Computed values

amorphous La2Si2O7, reaction La-O + H2 → La-H + H-O of one molecule with one La-O bond, at one 2.43 Å bond picked as typical, with the attacked La bonded to 8 O, and the leaving O to 1 Si and 2 La at angles of 108° and 157° to the bond by transition-state theory on r²SCAN+rVV10 (remark: not checked against measurements; a learned potential made the glass; other bonds change too; may be several orders of magnitude too high; the search is unsure in glasses with a metal; includes the molecule's move from another atom, where it may react more easily; rough, as the saddle's unstable mode wasn't resolved; the attacked bond doesn't fully break; no tunnelling or back reaction) → common logarithm of the rate constant in s⁻¹ at T = 25 °C, given a molecule neighboring the bond -13.2
inward H diffusion at stepped Rh(211), the most weakly bound atom of an adsorbed layer of 15.5 H atoms/nm² (11 per cell), with the others left on the surface, from its most stable site on the surface to that up to 2.15 Å deep, no tunneling by rev-vdW-DF2 + harmonic transition-state theory (remark: not checked against measurements) → log₁₀[k(200 °C)/s⁻¹] 4.8, log₁₀[k(300 °C)/s⁻¹] 6.3, log₁₀[k(400 °C)/s⁻¹] 7.3
amorphous-phase ZrSiO₄, reaction Si-O + NH3 → Si-NH2 + H-O of one molecule with one Si-O bond, at one 1.67 Å bond picked for a low transition state, with the attacked Si bonded to 4 O, and the leaving O to 1 Si and 2 Zr at angles of 98° and 105° to the bond by transition-state theory on r²SCAN+rVV10 (remark: not checked against measurements; a learned potential made the glass; other bonds change too; the search is unsure in glasses with a metal; includes the molecule's move from another atom, where it may react more easily; a higher saddle may lie on the way; no tunnelling or back reaction) → common logarithm of the rate constant in s⁻¹ at T = 400 °C, given a molecule neighboring the bond 5.3, common logarithm of the rate constant in s⁻¹ at T = 900 °C, given a molecule neighboring the bond 8.7
outward hopping of N at the Sc termination of ScSi(010), axes c < a < b, 1.7 N atoms/nm², from its most stable site up to 2.15 Å deep to that on the surface by RPBE + harmonic transition-state theory on rescaled rev-vdW-DF2 geometries and vibrations (remark: not checked against measurements) → log₁₀[k(200 °C)/s⁻¹] 0.5, log₁₀[k(300 °C)/s⁻¹] 2.7, log₁₀[k(400 °C)/s⁻¹] 4.2
H out-diffusion at the Ru(101̄1) surface, the most weakly bound atom of an adsorbed layer of 10.6 H atoms/nm² (7 per cell), with the others left on the surface, from its most stable site 2.15 to 4.3 Å deep to that up to 2.15 Å deep, no tunneling by RPBE + harmonic transition-state theory on rescaled rev-vdW-DF2 geometries and vibrations (remark: not checked against measurements) → log₁₀[k(200 °C)/s⁻¹] 4.0, log₁₀[k(300 °C)/s⁻¹] 5.6, log₁₀[k(400 °C)/s⁻¹] 6.7
amorphous-phase GeSe₂, reaction Se-Se + HCl → Se-Cl + H-Se of one molecule with one Se-Se bond, at one 2.35 Å bond picked as typical, with the attacked Se bonded to 1 Se and 1 Ge, and the leaving Se to 1 Se and 1 Ge at an angle of 96° to the bond by transition-state theory on r²SCAN+rVV10 (remark: not checked against measurements; a learned potential made the glass; other bonds change too; may be several orders of magnitude too high; the highest of 2 saddles; the attacked bond doesn't fully break; no tunnelling or back reaction) → common logarithm of the rate constant in s⁻¹ at T = 25 °C, given a molecule neighboring the bond -12.8, common logarithm of the rate per bond in s⁻¹ at sorption equilibrium with 1 bar of gas at 25 °C -16.1
amorphous-phase GeSe, reaction Ge-Se + H2O → Ge-OH + H-Se of one molecule with one Ge-Se bond, at one 2.4 Å bond picked for a low product, with the attacked Ge bonded to 4 Se, and the leaving Se to 2 Ge at an angle of 94° to the bond by transition-state theory on r²SCAN+rVV10 (remark: not checked against measurements; a learned potential made the glass; may be several orders of magnitude too high; a higher saddle may lie on the way; no tunnelling or back reaction) → common logarithm of the rate constant in s⁻¹ at T = 25 °C, given a molecule neighboring the bond -2.9, common logarithm of the rate per bond in s⁻¹ at sorption equilibrium with 1 bar of gas at 25 °C -8.7
inward diffusion of B at the Mo(100) surface, 1.3 B atoms/nm², from its most stable site on the surface to that up to 2.15 Å deep by BEEF-vdW + harmonic transition-state theory on rescaled rev-vdW-DF2 geometries and vibrations (remark: not checked against measurements; the saddle leads to a state with a displaced host atom) → log₁₀[k(200 °C)/s⁻¹] -9.2, log₁₀[k(300 °C)/s⁻¹] -5.3, log₁₀[k(400 °C)/s⁻¹] -2.5
in-diffusion of H at N-terminated ε-TaN(101̄1), 1.2 H atoms/nm², from its most stable site on the surface to that up to 2.15 Å deep, no tunneling by RPBE + harmonic transition-state theory on rescaled rev-vdW-DF2 geometries and vibrations (remark: not checked against measurements) → log₁₀[k(200 °C)/s⁻¹] -2.0, log₁₀[k(300 °C)/s⁻¹] 0.7, log₁₀[k(400 °C)/s⁻¹] 2.5
outward diffusion of B at the ferromagnetic Ni(100) surface, 1.8 B atoms/nm², from its most stable site 2.15 to 4.3 Å deep to that up to 2.15 Å deep by r²SCAN+rVV10 + harmonic transition-state theory on rescaled rev-vdW-DF2 geometries and vibrations (remark: not checked against measurements; a whole plane shifted sideways, so it may depend on the slab's size; the saddle leads to a state with a displaced host atom) → log₁₀[k(200 °C)/s⁻¹] 4.3, log₁₀[k(300 °C)/s⁻¹] 5.9, log₁₀[k(400 °C)/s⁻¹] 7.0
outward N migration at the Al-terminated (110) surface of TiAl in its γ phase, indices of the four-atom cell, the most weakly bound atom of an adsorbed layer of 4.4 N atoms/nm² (3 per cell), with the others left on the surface, from its most stable site 2.15 to 5 Å deep to that up to 2.15 Å deep by RPBE + harmonic transition-state theory on rescaled rev-vdW-DF2 geometries and vibrations (remark: not checked against measurements; the shallow and deep sites lie at nearly one depth) → log₁₀[k(200 °C)/s⁻¹] -8.6, log₁₀[k(300 °C)/s⁻¹] -4.8, log₁₀[k(400 °C)/s⁻¹] -2.1
inward diffusion of C at the Si-terminated MnP-type RhSi(011) surface, axes b < a < c, 1.3 C atoms/nm², from its most stable site up to 2.15 Å deep to that 2.15 to 4.3 Å deep by BEEF-vdW + harmonic transition-state theory on rescaled rev-vdW-DF2 geometries and vibrations (remark: not checked against measurements) → log₁₀[k(200 °C)/s⁻¹] 0.4, log₁₀[k(300 °C)/s⁻¹] 2.7, log₁₀[k(400 °C)/s⁻¹] 4.3
fluorine ingress at the (110) face of copper, 1.8 F atoms/nm², from its most stable site on the surface to that 2.15 to 4.3 Å deep by RPBE + harmonic transition-state theory on rescaled rev-vdW-DF2 geometries and vibrations (remark: not checked against measurements; has an imaginary mode, so a lower structure may lie near; a whole plane shifted sideways, so it may depend on the slab's size; the saddle leads to a state with a displaced host atom) → log₁₀[k(200 °C)/s⁻¹] -21.4, log₁₀[k(300 °C)/s⁻¹] -15.5, log₁₀[k(400 °C)/s⁻¹] -11.4
inward fluorine diffusion at IrSi(011) (Si-terminated), axes b < a < c, 1.3 F atoms/nm², from its most stable site on the surface to that up to 2.15 Å deep by r²SCAN+rVV10 + harmonic transition-state theory on rescaled rev-vdW-DF2 geometries and vibrations (remark: not checked against measurements; the saddle leads to a state with a displaced host atom) → log₁₀[k(200 °C)/s⁻¹] -51.1, log₁₀[k(300 °C)/s⁻¹] -40.0, log₁₀[k(400 °C)/s⁻¹] -32.2
inward diffusion of H on Mo/Si-terminated MoSi₂ (110) (tetragonal), the most weakly bound atom of an adsorbed layer of 9.3 H atoms/nm² (5 per cell), with the others left on the surface, from its most stable site up to 2.15 Å deep to that 2.15 to 4.3 Å deep, no tunneling by rev-vdW-DF2 + harmonic transition-state theory (remark: not checked against measurements) → log₁₀[k(200 °C)/s⁻¹] 6.5, log₁₀[k(300 °C)/s⁻¹] 7.6, log₁₀[k(400 °C)/s⁻¹] 8.5
outward migration of boron at the Ni/Si-terminated (010) surface of NiSi, axes b < a < c, 1.7 B atoms/nm², from its most stable site up to 2.15 Å deep to that on the surface by rev-vdW-DF2 + harmonic transition-state theory (remark: not checked against measurements; a host atom moved far off its site; metastable, as a structure with a displaced host atom lies over 1 eV lower) → log₁₀[k(200 °C)/s⁻¹] 9.0, log₁₀[k(300 °C)/s⁻¹] 9.7, log₁₀[k(400 °C)/s⁻¹] 10.2
inward diffusion of O at the Al/Ru-terminated RuAl(110) surface, the most weakly bound atom of an adsorbed layer of 5.3 O atoms/nm² (4 per cell), with the others left on the surface, from its most stable site on the surface to that up to 2.15 Å deep by RPBE + harmonic transition-state theory on rescaled rev-vdW-DF2 geometries and vibrations (remark: not checked against measurements) → log₁₀[k(200 °C)/s⁻¹] -5.3, log₁₀[k(300 °C)/s⁻¹] -2.0, log₁₀[k(400 °C)/s⁻¹] 0.3
inward diffusion of N at the Si-terminated NiSi2(111) surface, the most weakly bound atom of an adsorbed layer of 5.9 N atoms/nm² (3 per cell), with the others left on the surface, from its most stable site on the surface to that up to 2.58 Å deep by r²SCAN+rVV10 + harmonic transition-state theory on rescaled rev-vdW-DF2 geometries and vibrations (remark: not checked against measurements; the layer reconstructs the surface, and other reconstructions may be lower; a whole plane shifted sideways, so it may depend on the slab's size; the saddle leads to a state with a displaced host atom) → log₁₀[k(200 °C)/s⁻¹] -3.3, log₁₀[k(300 °C)/s⁻¹] -0.5, log₁₀[k(400 °C)/s⁻¹] 1.5
O diffusion toward the surface at the Si-terminated (021) face of C49-phase TiSi₂, axes a < c < b, 1.2 O atoms/nm², from its most stable site up to 2.37 Å deep to that on the surface by r²SCAN+rVV10 + harmonic transition-state theory on rescaled rev-vdW-DF2 geometries and vibrations (remark: not checked against measurements; the real surface would probably be partly covered by its own adatoms; metastable, as a structure with a displaced host atom lies lower; the saddle leads to a state with a displaced host atom) → log₁₀[k(200 °C)/s⁻¹] 8.8, log₁₀[k(300 °C)/s⁻¹] 9.5, log₁₀[k(400 °C)/s⁻¹] 10.0
amorphous-phase MgSiO₃, reaction Mg-O + H2 → Mg-H + H-O of one molecule with one Mg-O bond, at one 2.21 Å bond picked as typical, with the attacked Mg bonded to 5 O, and the leaving O to 2 Si and 1 Mg at angles of 90° and 120° to the bond by transition-state theory on r²SCAN+rVV10 (remark: not checked against measurements; a learned potential made the glass; other bonds change too; may be several orders of magnitude too high; the search is unsure in glasses with a metal; the highest of 2 saddles; no tunnelling or back reaction) → common logarithm of the rate constant in s⁻¹ at T = 25 °C, given a molecule neighboring the bond -34.2, common logarithm of the rate per bond in s⁻¹ at sorption equilibrium with 1 bar of gas at 25 °C -38.9
outward O diffusion at stepped Ir(211), the most weakly bound atom of an adsorbed layer of 5.5 O atoms/nm² (4 per cell), with the others left on the surface, from its most stable site up to 2.15 Å deep to that on the surface by RPBE + harmonic transition-state theory on rescaled rev-vdW-DF2 geometries and vibrations (remark: not checked against measurements; the highest saddle may be that of a move along the surface; rough, as the saddle is mainly a motion of other atoms; the saddle leads to a state with a displaced host atom) → log₁₀[k(200 °C)/s⁻¹] 13.0, log₁₀[k(300 °C)/s⁻¹] 13.1, log₁₀[k(400 °C)/s⁻¹] 13.1
amorphous-phase GeO₂, reaction Ge-O + CH3OH → Ge-OCH3 + H-O of one molecule with one Ge-O bond, at one 1.76 Å bond picked as typical, with the attacked Ge bonded to 4 O, and the leaving O to 2 Ge at an angle of 116° to the bond by transition-state theory on r²SCAN+rVV10 (remark: not checked against measurements; a learned potential made the glass; may be several orders of magnitude too high; the highest of 2 saddles; a higher saddle may lie on the way; no tunnelling or back reaction) → common logarithm of the rate constant in s⁻¹ at T = 25 °C, given a molecule neighboring the bond 0.0, common logarithm of the rate per bond in s⁻¹ at sorption equilibrium with 1 bar of gas at 25 °C -9.7
H-containing amorphous SiBCN (8 at.% H, simulated as Si₂₈B₂₄N₅₄C₈H₁₀), reaction B-C + CH3OH → B-OCH3 + H-C of one molecule with one B-C bond, at one 1.55 Å bond picked as typical, with the attacked B bonded to 2 N and 1 C, and the leaving C to 2 B and 2 Si at angles of 99°, 111° and 118° to the bond by transition-state theory on r²SCAN+rVV10 (remark: not checked against measurements; the glass is a bond-switching model; this glass's gap and easiest reactions may be those of defects; no tunnelling or back reaction) → common logarithm of the rate constant in s⁻¹ at T = 400 °C, given a molecule neighboring the bond -5.5, common logarithm of the rate per bond in s⁻¹ at sorption equilibrium with 1 bar of gas at 400 °C -8.7, common logarithm of the rate constant in s⁻¹ at T = 900 °C, given a molecule neighboring the bond 2.0, common logarithm of the rate per bond in s⁻¹ at sorption equilibrium with 1 bar of gas at 900 °C -3.3
low-density a-SiO₂, reaction Si-O + H2 → Si-H + H-O of one molecule with one Si-O bond, at one 1.64 Å bond picked for a low product, with the attacked Si bonded to 4 O, and the leaving O to 2 Si at an angle of 134° to the bond by transition-state theory on r²SCAN+rVV10 (remark: not checked against measurements; the glass is a bond-switching model; may be several orders of magnitude too high; no tunnelling or back reaction) → common logarithm of the rate constant in s⁻¹ at T = 25 °C, given a molecule neighboring the bond -30.9, common logarithm of the rate per bond in s⁻¹ at sorption equilibrium with 1 bar of gas at 25 °C -33.3